Computed values

With r2SCAN, we obtain for cleavage along a (111) plane doped with Pd at Rh sites in elemental rhodium [Fm-3m] (Γ_Pd = 4.0 nm⁻² (1 per 4 primitive 2D cells), cell charge q = 0, cleaved between atomic planes spaced by 2.19 Å) (remark: this method missed its lab check; r2SCAN probably overstates the clean faces' magnetism) a change in relaxed work of separation per Pd atom (bulk-to-surface segregation energy, negative if embrittling) of -0.46 eV and a relaxed (W_sep − W_sep,pure)/W_sep,pure of -6.5 %.